Q: What does GFN1-xTB (tight binding) give for Ag6Cu (R-3)?
A: The lowest zone-centre optic mode frequency (negative when imaginary) is 78.86 1/cm.